DFT results

MgLa2SiO6 (R-3, No. 148)
functional: r2SCAN+D3(BJ)
CBM effective mass: 0.83 mₑ